Relaxed structures from a DFT study of Sn on Bi's site in BiSbTe3 (P2/m)

They can include metastable forms and reference structures, such as a clean host or a free molecule. Learned potentials proposed many of the starting structures, and made any amorphous part.

A periodic cell (Bi9Sb10SnTe30, charge -1), relaxed in r2SCAN+rVV10:
50
Lattice="-7.5259 8.6777 0.0044 5.0161 4.3389 10.3884 2.5098 8.6777 -10.3928" pbc="T T T"
Sb 1.302 10.851 -8.381
Bi -2.527 13.053 -8.354
Te 0.103 8.668 -6.708
Te 0.09 13.013 -6.714
Te 3.734 10.847 -6.617
Te -3.789 15.195 -6.633
Te -1.221 6.499 -3.764
Te -1.223 10.84 -3.764
Te -1.213 15.18 -3.768
Te 2.413 8.69 -3.7
Te -5.121 13.019 -3.699
Te 2.427 13.035 -3.688
Bi -2.5 17.323 -2.053
Sb 1.231 6.483 -2.008
Bi -2.516 8.662 -2.028
Sb -6.303 10.831 -2.003
Sb 1.244 10.844 -2.001
Bi -2.524 12.972 -2.014
Bi 5.063 13.01 -2.014
Sb 1.247 15.162 -2.01
Te 0.004 4.335 -0.01
Te -3.767 6.499 -0.026
Te 0.006 8.678 -0.015
Te 3.763 10.839 -0.008
Te -3.763 10.85 -0.025
Te 0.006 13.022 -0.019
Te -3.761 15.182 -0.008
Te 3.77 15.182 -0.009
Te -0.006 17.366 -0.003
Bi 2.479 4.325 2.047
Sb -1.264 6.533 1.993
Sn -5.032 8.696 2.038
Bi 2.508 8.688 2.025
Sb -1.264 10.828 1.983
Sb 6.326 10.862 1.996
Bi 2.509 13.022 2.012
Sb -1.246 15.186 1.988
Te 1.216 6.51 3.746
Te -2.432 8.667 3.665
Te 5.111 8.653 3.679
Te 1.221 10.85 3.739
Te -2.414 12.987 3.675
Te 1.221 15.187 3.743
Te 3.795 6.497 6.617
Te -3.733 10.835 6.616
Te -0.091 8.694 6.687
Te -0.092 13.028 6.692
Bi 2.483 8.68 8.375
Sb -1.28 10.83 8.387
Te -2.498 13.008 10.385

A periodic cell (Bi9Sb10SnTe30, charge +1), relaxed in r2SCAN+rVV10:
50
Lattice="-7.5259 8.6777 0.0044 5.0161 4.3389 10.3884 2.5098 8.6777 -10.3928" pbc="T T T"
Sb 1.288 10.854 -8.405
Bi -2.505 13.04 -8.335
Te 0.092 8.673 -6.693
Te 3.771 10.789 -6.654
Te 0.112 12.993 -6.697
Te -3.751 15.238 -6.652
Te -1.22 6.521 -3.774
Te -1.235 10.851 -3.776
Te -5.082 13.086 -3.757
Te 2.439 8.698 -3.697
Te 2.437 13.003 -3.721
Te -1.198 15.171 -3.741
Sb -6.295 10.836 -2.094
Sb 1.238 6.499 -2.038
Bi -2.517 8.672 -2.029
Sb 1.228 10.826 -2.025
Bi -2.517 12.984 -2.023
Bi 5.052 12.997 -2.024
Sb 1.264 15.152 -2.035
Bi -2.482 17.331 -2.015
Te -0.008 4.342 -0.028
Te -3.781 6.512 -0.023
Te 3.759 6.499 0.016
Te -7.481 8.696 -0.027
Te 0.002 8.677 -0.008
Te -3.799 10.819 0.004
Te 3.768 10.862 0.001
Te -0.013 13.015 0.005
Te 3.779 15.191 0.01
Te 0.018 17.341 0.008
Sb -1.273 6.509 1.981
Sn -5.044 8.687 2.027
Sb -1.277 10.851 1.99
Sb 6.292 10.876 2.007
Sb -1.248 15.2 2.019
Bi 2.481 4.336 2.056
Bi 2.482 8.686 2.055
Bi 2.482 13.031 2.058
Te -2.524 8.649 3.629
Te 5.113 8.692 3.709
Te -2.437 12.985 3.7
Te 1.182 6.508 3.764
Te 1.184 10.833 3.772
Te 1.212 15.201 3.789
Te 3.796 6.51 6.583
Te -3.719 10.841 6.632
Te -0.083 13.015 6.649
Te -0.112 8.659 6.655
Bi 2.51 8.67 8.334
Sb -1.256 10.815 8.356

A periodic cell (Bi9Sb10SnTe30, charge +1), relaxed in r2SCAN+rVV10 with forces of up to 0.24 eV/Å left:
50
Lattice="-7.5259 8.6777 0.0044 5.0161 4.3389 10.3884 2.5098 8.6777 -10.3928" pbc="T T T"
Sb 1.29 10.833 -8.426
Bi -2.492 13.047 -8.353
Te 0.093 8.663 -6.704
Te 0.12 12.974 -6.719
Te 3.77 10.787 -6.634
Te -3.745 15.247 -6.643
Te -1.207 6.508 -3.775
Te -1.207 10.84 -3.779
Te -5.069 13.073 -3.77
Te 2.442 8.688 -3.696
Te 2.446 12.998 -3.71
Te -1.18 15.151 -3.745
Sb -6.291 10.797 -2.116
Sb 1.246 6.477 -2.036
Bi -2.501 8.662 -2.025
Sb 1.25 10.822 -2.033
Bi -2.518 12.965 -2.022
Bi 5.074 12.988 -2.016
Sb 1.261 15.15 -2.018
Bi -2.469 17.326 -2.017
Te 0.011 4.317 -0.038
Te -3.773 6.493 -0.044
Te -7.462 8.687 -0.045
Te 0.008 8.659 -0.02
Te -3.795 10.797 0.008
Te 3.784 10.852 -0.003
Te -0.007 12.999 0.01
Te -3.761 15.164 0.009
Te 3.79 15.175 0.019
Te 0.021 17.324 -0.006
Sb -1.269 6.497 1.915
Bi 2.504 4.34 2.042
Bi 2.493 8.676 2.036
Sb -1.268 10.845 1.956
Sb 6.301 10.881 1.998
Bi 2.481 13.013 2.042
Sb -1.223 15.195 1.989
Sn -5.043 8.718 2.086
Te 1.177 6.498 3.74
Te -2.513 8.651 3.658
Te 5.128 8.692 3.69
Te -2.426 12.976 3.686
Te 1.177 10.813 3.76
Te 1.22 15.197 3.774
Te 3.811 6.493 6.576
Te -3.707 10.827 6.615
Te -0.068 12.98 6.636
Te -0.112 8.644 6.661
Bi 2.513 8.677 8.355
Sb -1.253 10.802 8.355

A periodic cell (Bi19Sb20SnTe60, charge +1), relaxed in r2SCAN+rVV10:
100
Lattice="10.0357 4.3389 -10.3972 -2.5098 13.0166 10.3928 12.5419 4.3389 10.384" pbc="T T T"
Te 7.591 4.335 -6.699
Te 11.285 6.413 -6.714
Te 9.966 4.339 -3.672
Te 6.345 6.511 -3.742
Te 13.874 6.52 -3.733
Te 10.002 8.659 -3.689
Bi 5.02 4.336 -2.02
Sb 8.766 6.5 -1.99
Sb 16.292 6.511 -1.984
Bi 12.561 8.68 -2.016
Sb 8.758 10.841 -2.004
Te 3.732 2.142 0.009
Te 7.505 4.335 0.007
Te 3.758 6.5 0.007
Te 11.284 6.514 0.009
Te 7.52 8.68 0.008
Te 15.062 8.688 0.001
Te 11.269 10.863 -0.004
Te 7.52 13.01 -0.019
Te 11.249 15.221 0.008
Bi 2.502 4.334 2.027
Bi 10.009 4.339 2.027
Sb 6.278 6.518 2.003
Sb 13.804 6.512 1.988
Bi 2.494 8.675 2.037
Bi 10.024 8.685 2.032
Bi 17.547 8.684 2.037
Sb 13.81 10.845 1.999
Sb 6.286 10.861 1.983
Sb 21.338 10.861 1.984
Bi 10.024 13.02 2.021
Bi 17.549 13.023 2.029
Sb 6.281 15.211 1.986
Sb 13.795 15.182 1.971
Sn 10.015 17.363 1.964
Te 12.479 17.338 3.601
Te 5.08 4.327 3.684
Te 16.23 6.503 3.742
Te 5.079 8.69 3.693
Te 12.609 8.672 3.687
Te 16.229 10.846 3.75
Te 5.103 13.038 3.684
Te 12.604 13.007 3.681
Te 20.135 13.006 3.681
Te 16.208 15.186 3.731
Te 8.774 15.285 3.671
Te 1.176 6.486 3.756
Te 8.709 6.51 3.751
Te 8.707 10.866 3.752
Te 11.358 6.512 6.638
Te 3.824 10.859 6.639
Te 11.358 10.862 6.629
Te 18.875 15.181 6.624
Te 7.455 4.356 6.713
Te 3.849 6.513 6.651
Te -0.07 8.681 6.715
Te 7.459 8.688 6.699
Te 14.979 8.675 6.704
Te 7.464 13.042 6.699
Te 14.982 13.025 6.703
Te 3.819 15.183 6.65
Te 11.362 15.194 6.654
Te 14.955 17.376 6.701
Bi 17.574 17.349 8.344
Bi 10.046 4.344 8.364
Sb 6.261 6.51 8.402
Sb 13.774 6.507 8.388
Bi 2.521 8.676 8.361
Bi 10.046 8.686 8.354
Sb 6.25 10.845 8.391
Sb 13.774 10.845 8.388
Sb -1.264 10.858 8.41
Bi 2.508 13.011 8.36
Bi 10.042 13.018 8.36
Bi 17.565 13.01 8.361
Sb 6.249 15.174 8.403
Sb 13.778 15.182 8.407
Bi 10.042 17.353 8.377
Te 8.806 6.507 10.399
Te 4.999 8.695 10.385
Te 12.541 8.673 10.383
Te 8.774 10.842 10.39
Te -2.463 13.021 10.404
Te 4.999 13.011 10.384
Te 12.542 13.013 10.391
Te 8.769 15.186 10.391
Te 16.306 15.187 10.393
Te 12.547 17.359 10.398
Te 16.326 19.526 10.389
Sb 11.298 10.85 12.375
Bi 7.498 13.019 12.403
Sb 3.753 15.187 12.368
Sb 11.291 15.188 12.376
Bi 15.044 17.36 12.416
Te 10.081 13.007 14.063
Te 6.169 15.171 14.129
Te 13.718 15.176 14.13
Te 10.085 17.347 14.068
Te 8.852 15.2 17.04
Te 12.466 17.355 17.082

A periodic cell (Bi19Sb20SnTe60, charge -1), relaxed in r2SCAN+rVV10:
100
Lattice="10.0357 4.3389 -10.3972 -2.5098 13.0166 10.3928 12.5419 4.3389 10.384" pbc="T T T"
Te 7.604 4.346 -6.696
Te 11.232 6.496 -6.629
Te 6.339 6.503 -3.751
Te 13.863 6.505 -3.76
Te 9.968 4.336 -3.694
Te 9.965 8.681 -3.695
Bi 5.006 4.305 -1.996
Sb 8.752 6.502 -1.999
Sb 16.312 6.523 -2.004
Bi 12.555 8.695 -2.042
Sb 8.773 10.84 -2.006
Te 3.758 2.166 -0.019
Te 7.526 4.339 -0.01
Te 3.757 6.505 -0.002
Te 11.288 6.508 0.004
Te 7.523 8.676 0.001
Te 15.05 8.677 0
Te 11.286 10.847 0.002
Te 7.525 13.021 0.006
Te 15.052 13.013 -0.005
Bi 10.015 4.337 2.025
Sb 6.276 6.499 1.99
Sb 13.804 6.512 1.988
Bi 2.492 8.669 2.032
Bi 10.02 8.683 2.029
Bi 17.558 8.68 2.021
Sb 21.37 10.838 2.007
Sb 6.282 10.851 1.998
Sb 13.808 10.86 1.982
Bi 17.549 13.018 2.022
Bi 10.012 13.052 2.04
Sb 6.326 15.197 2.011
Sb 13.785 15.209 2.002
Sn 10.02 17.357 2.038
Bi 2.487 4.303 2.051
Te 5.078 4.332 3.697
Te 5.081 8.674 3.688
Te 12.609 8.687 3.685
Te 16.24 10.855 3.748
Te 5.088 13.023 3.69
Te 12.604 13.03 3.689
Te 20.136 13.02 3.68
Te 16.235 15.189 3.746
Te 12.593 17.357 3.689
Te 1.188 6.505 3.758
Te 8.704 6.508 3.752
Te 16.241 6.518 3.751
Te 8.713 10.857 3.755
Te 8.723 15.208 3.762
Te 3.826 6.508 6.644
Te 11.351 6.504 6.63
Te 3.827 10.837 6.636
Te 11.352 10.845 6.632
Te 3.825 15.184 6.634
Te 11.357 15.187 6.634
Te 18.88 15.181 6.631
Te 7.463 4.332 6.711
Te -0.067 8.675 6.706
Te 7.457 8.673 6.699
Te 14.981 8.676 6.693
Te 7.455 13.01 6.697
Te 14.982 13.016 6.697
Te 14.986 17.352 6.697
Bi 10.084 4.339 8.394
Sb 6.257 6.505 8.397
Sb 13.786 6.501 8.4
Bi 2.5 8.708 8.398
Bi 10.045 8.672 8.36
Sb -1.266 10.846 8.409
Sb 6.253 10.845 8.392
Sb 13.785 10.84 8.39
Bi 2.512 13.015 8.367
Bi 10.042 13.019 8.357
Bi 17.572 13 8.354
Sb 6.251 15.186 8.39
Sb 13.788 15.189 8.394
Bi 10.048 17.367 8.36
Bi 17.571 17.356 8.352
Te 8.779 6.51 10.388
Te 12.545 8.677 10.385
Te 1.251 10.85 10.379
Te 8.779 10.849 10.388
Te -2.501 13.019 10.383
Te 5.011 13.016 10.39
Te 12.539 13.018 10.386
Te 8.776 15.186 10.389
Te 16.303 15.185 10.39
Te 12.539 17.355 10.395
Te 16.303 19.526 10.387
Sb 11.297 10.843 12.388
Bi 7.506 13.018 12.422
Sb 3.745 15.159 12.408
Sb 11.297 15.19 12.378
Bi 15.045 17.358 12.417
Te 10.097 13.017 14.079
Te 6.196 15.187 14.146
Te 13.728 15.189 14.141
Te 10.094 17.357 14.078
Te 8.843 15.179 17.026
Te 12.471 17.351 17.088

A periodic cell (Bi9Sb10SnTe30, charge +1), relaxed in HSE06:
50
Lattice="-7.5259 8.6777 0.0044 5.0161 4.3389 10.3884 2.5098 8.6777 -10.3928" pbc="T T T"
Sb 1.287 10.86 -8.416
Bi -2.512 13.037 -8.355
Te 0.09 8.678 -6.737
Te 3.76 10.77 -6.699
Te 0.114 12.993 -6.727
Te -3.744 15.261 -6.697
Te -1.205 6.516 -3.743
Te 2.433 8.699 -3.661
Te -1.211 10.844 -3.732
Te 2.431 12.999 -3.686
Te -5.083 13.086 -3.723
Te -1.187 15.167 -3.703
Sb -6.296 10.827 -2.083
Sb 1.237 6.496 -2.024
Bi -2.51 8.665 -2.017
Sb 1.233 10.82 -2.011
Bi -2.513 12.981 -2.006
Bi 5.048 12.989 -2.004
Sb 1.259 15.145 -2.018
Bi -2.482 17.33 -1.995
Te -0.01 4.345 -0.028
Te -3.787 6.529 -0.007
Te 3.761 6.5 0.01
Te -7.469 8.699 -0.023
Te 0.001 8.68 -0.009
Te -3.805 10.806 0.015
Te 3.774 10.863 0.004
Te -0.009 13.013 0.012
Te 3.785 15.188 0.015
Te 0.013 17.34 0.006
Bi 2.48 4.344 2.034
Sb -1.261 6.514 1.964
Sn -5.053 8.693 2.004
Bi 2.478 8.688 2.03
Sb -1.272 10.861 1.976
Sb 6.288 10.882 1.997
Bi 2.48 13.032 2.039
Sb -1.244 15.208 2.001
Te -2.55 8.646 3.588
Te 1.171 6.509 3.728
Te 5.123 8.699 3.671
Te 1.171 10.835 3.731
Te -2.436 12.997 3.664
Te 1.203 15.205 3.749
Te 3.807 6.505 6.627
Te -0.123 8.655 6.692
Te -3.708 10.838 6.678
Te -0.09 13.007 6.689
Bi 2.519 8.672 8.347
Sb -1.261 10.806 8.374

A periodic cell (Bi9Sb10SnTe30, charge -1), relaxed in HSE06:
50
Lattice="-7.5259 8.6777 0.0044 5.0161 4.3389 10.3884 2.5098 8.6777 -10.3928" pbc="T T T"
Sb 1.301 10.863 -8.39
Bi -2.528 13.059 -8.366
Te 0.103 8.677 -6.74
Te 0.089 13.023 -6.748
Te -3.815 15.187 -6.667
Te 3.707 10.868 -6.649
Te -1.209 6.497 -3.723
Te 2.419 8.68 -3.669
Te -1.21 10.834 -3.723
Te -5.122 13.012 -3.66
Te 2.418 13.03 -3.655
Te -1.198 15.179 -3.73
Sb 1.227 6.476 -2.001
Bi -2.51 8.661 -2.016
Sb -6.306 10.826 -1.995
Sb 1.248 10.834 -1.994
Bi -2.522 12.964 -1.997
Bi 5.072 13.009 -2.001
Sb 1.243 15.152 -2.005
Bi -2.491 17.318 -2.039
Te 0.007 4.334 -0.015
Te -3.759 6.49 -0.036
Te 0.002 8.674 -0.014
Te 3.759 10.842 -0.011
Te -3.753 10.854 -0.03
Te 0.007 13.022 -0.023
Te -3.762 15.182 -0.009
Te 3.767 15.182 -0.015
Te -0.001 17.363 -0.002
Bi 2.47 4.326 2.031
Sb -1.261 6.547 1.988
Sn -5.035 8.698 2.027
Bi 2.5 8.691 2.01
Sb -1.266 10.831 1.976
Sb 6.329 10.869 1.985
Bi 2.505 13.025 1.998
Sb -1.243 15.194 1.977
Te -2.411 8.675 3.643
Te 5.107 8.656 3.641
Te -2.421 12.993 3.641
Te 1.201 6.511 3.71
Te 1.211 10.854 3.701
Te 1.208 15.188 3.703
Te 3.811 6.491 6.659
Te -0.084 8.689 6.724
Te -3.716 10.834 6.658
Te -0.091 13.018 6.73
Bi 2.485 8.681 8.392
Sb -1.279 10.822 8.395
Te -2.509 13.007 10.379

A periodic cell (Bi9Sb10SnTe30, net moment 1 μB), relaxed in HSE06:
50
Lattice="-7.5259 8.6777 0.0044 5.0161 4.3389 10.3884 2.5098 8.6777 -10.3928" pbc="T T T"
Sb 1.291 10.864 -8.396
Bi -2.523 13.051 -8.365
Te 0.099 8.681 -6.738
Te 3.726 10.827 -6.667
Te 0.099 13.016 -6.74
Te -3.797 15.222 -6.68
Te -1.207 6.505 -3.733
Te 2.421 8.686 -3.67
Te -1.208 10.838 -3.735
Te -5.112 13.042 -3.693
Te 2.429 13.016 -3.671
Te -1.189 15.171 -3.718
Sb 1.23 6.48 -2.007
Bi -2.516 8.665 -2.018
Sb -6.302 10.828 -2.031
Sb 1.243 10.827 -2.006
Bi -2.521 12.969 -2.007
Bi 5.059 13.005 -2.002
Sb 1.257 15.15 -2.008
Bi -2.492 17.321 -2.027
Te -0.006 4.347 -0.021
Te -3.776 6.508 -0.027
Te -7.504 8.686 -0.012
Te -0.001 8.679 -0.016
Te -3.781 10.835 -0.014
Te 3.763 10.851 -0.007
Te -0.002 13.018 -0.016
Te -3.767 15.176 -0.001
Te 3.771 15.189 -0.001
Te 0.003 17.355 0.001
Bi 2.474 4.333 2.026
Sb -1.27 6.536 1.973
Sn -5.047 8.7 2.024
Bi 2.491 8.685 2.012
Sb -1.274 10.847 1.97
Sb 6.307 10.876 1.984
Bi 2.493 13.028 2.008
Sb -1.248 15.198 1.987
Te -2.472 8.672 3.616
Te -2.425 12.996 3.65
Te 1.179 6.512 3.711
Te 5.113 8.674 3.653
Te 1.184 10.844 3.707
Te 1.194 15.194 3.721
Te 3.815 6.499 6.641
Te -0.112 8.677 6.705
Te -3.712 10.839 6.665
Te -0.099 13.015 6.709
Bi 2.489 8.679 8.371
Sb -1.272 10.818 8.391

A periodic cell (Bi9Sb10SnTe30, charge +1), relaxed in DD-RSH-CAM:
50
Lattice="-7.5259 8.6777 0.0044 5.0161 4.3389 10.3884 2.5098 8.6777 -10.3928" pbc="T T T"
Sb 1.291 10.857 -8.41
Bi -2.511 13.04 -8.342
Te 0.091 8.678 -6.708
Te 3.758 10.779 -6.66
Te 0.113 12.992 -6.701
Te -3.75 15.247 -6.658
Te -1.21 6.517 -3.773
Te -1.218 10.847 -3.768
Te -5.084 13.088 -3.751
Te 2.433 8.701 -3.689
Te 2.431 13.001 -3.711
Te -1.191 15.169 -3.737
Sb -6.297 10.83 -2.087
Sb 1.236 6.498 -2.029
Bi -2.513 8.668 -2.026
Sb 1.231 10.823 -2.018
Bi -2.515 12.983 -2.019
Bi 5.049 12.992 -2.015
Sb 1.258 15.148 -2.025
Bi -2.483 17.33 -2.009
Te -0.009 4.344 -0.029
Te -3.783 6.52 -0.015
Te 3.761 6.5 0.01
Te -7.476 8.697 -0.026
Te 0.001 8.68 -0.01
Te -3.801 10.815 0.009
Te 3.77 10.863 0.002
Te -0.008 13.014 0.009
Te 3.782 15.189 0.015
Te 0.014 17.341 0.006
Bi 2.48 4.339 2.047
Sb -1.262 6.515 1.972
Sn -5.05 8.691 2.019
Bi 2.48 8.686 2.043
Sb -1.273 10.855 1.981
Sb 6.292 10.881 2.003
Sb -1.243 15.204 2.007
Bi 2.483 13.032 2.051
Te -2.532 8.647 3.622
Te 5.119 8.694 3.699
Te -2.434 12.991 3.691
Te 1.177 6.507 3.76
Te 1.177 10.834 3.763
Te 1.207 15.202 3.782
Te 3.803 6.508 6.593
Te -3.712 10.839 6.642
Te -0.121 8.657 6.662
Te -0.09 13.011 6.661
Bi 2.512 8.672 8.336
Sb -1.261 10.809 8.367

A periodic cell (Bi9Sb10SnTe30, charge -1), relaxed in DD-RSH-CAM:
50
Lattice="-7.5259 8.6777 0.0044 5.0161 4.3389 10.3884 2.5098 8.6777 -10.3928" pbc="T T T"
Sb 1.302 10.859 -8.387
Bi -2.525 13.058 -8.356
Te 0.104 8.673 -6.713
Te 0.092 13.019 -6.721
Te 3.717 10.861 -6.617
Te -3.805 15.192 -6.637
Te -1.215 6.496 -3.757
Te -1.215 10.835 -3.756
Te -1.204 15.177 -3.763
Te 2.415 8.682 -3.697
Te -5.123 13.015 -3.688
Te 2.42 13.033 -3.681
Sb 1.226 6.479 -2.006
Bi -2.511 8.661 -2.026
Sb -6.308 10.83 -1.999
Sb 1.246 10.837 -1.998
Bi -2.523 12.966 -2.008
Bi 5.07 13.01 -2.011
Sb 1.243 15.156 -2.008
Bi -2.493 17.319 -2.05
Te 0.005 4.335 -0.014
Te -3.762 6.494 -0.034
Te 0.003 8.674 -0.014
Te 3.76 10.841 -0.01
Te -3.758 10.851 -0.028
Te 0.006 13.021 -0.023
Te -3.763 15.182 -0.009
Te 3.768 15.183 -0.014
Te -0.001 17.363 -0.002
Bi 2.473 4.326 2.041
Sb -1.259 6.543 1.99
Sn -5.035 8.697 2.038
Bi 2.502 8.689 2.021
Sb -1.265 10.83 1.979
Sb 6.33 10.866 1.99
Bi 2.507 13.025 2.009
Sb -1.242 15.191 1.981
Te 1.206 6.511 3.744
Te -2.42 8.672 3.663
Te 5.109 8.653 3.669
Te 1.215 10.853 3.734
Te -2.417 12.991 3.669
Te 1.213 15.189 3.737
Te 3.803 6.494 6.626
Te -3.722 10.834 6.623
Te -0.088 8.693 6.696
Te -0.094 13.021 6.703
Bi 2.484 8.681 8.381
Sb -1.281 10.825 8.391
Te -2.502 13.007 10.383

A periodic cell (Bi9Sb10SnTe30, net moment 1 μB), relaxed in DD-RSH-CAM:
50
Lattice="-7.5259 8.6777 0.0044 5.0161 4.3389 10.3884 2.5098 8.6777 -10.3928" pbc="T T T"
Sb 1.293 10.859 -8.386
Bi -2.521 13.049 -8.347
Te 0.105 8.678 -6.713
Te 0.105 13.012 -6.715
Te 3.732 10.824 -6.635
Te -3.792 15.221 -6.648
Te -1.213 6.508 -3.764
Te -1.213 10.84 -3.766
Te -1.194 15.174 -3.751
Te 2.416 8.689 -3.694
Te -5.118 13.046 -3.717
Te 2.423 13.02 -3.696
Sb 1.228 6.483 -2.017
Bi -2.519 8.667 -2.035
Sb -6.303 10.831 -2.042
Sb 1.241 10.831 -2.016
Bi -2.524 12.971 -2.025
Bi 5.056 13.006 -2.02
Sb 1.255 15.154 -2.018
Bi -2.495 17.323 -2.046
Te -0.005 4.346 -0.02
Te -3.776 6.509 -0.027
Te -7.504 8.686 -0.012
Te 0 8.679 -0.016
Te -3.781 10.834 -0.013
Te 3.763 10.851 -0.007
Te -0.002 13.019 -0.016
Te -3.767 15.176 -0.001
Te 3.771 15.188 -0.002
Te 0.003 17.356 0.001
Bi 2.476 4.331 2.045
Sb -1.268 6.533 1.983
Sn -5.044 8.698 2.043
Bi 2.493 8.684 2.03
Sb -1.273 10.843 1.98
Sb 6.308 10.873 1.994
Bi 2.495 13.026 2.026
Sb -1.246 15.194 1.997
Te -2.467 8.669 3.641
Te 1.184 6.509 3.743
Te 5.118 8.67 3.677
Te 1.189 10.842 3.739
Te -2.42 12.992 3.675
Te 1.2 15.191 3.753
Te 3.81 6.5 6.609
Te -3.718 10.842 6.633
Te -0.118 8.681 6.68
Te -0.105 13.019 6.683
Bi 2.487 8.68 8.353
Sb -1.274 10.822 8.38
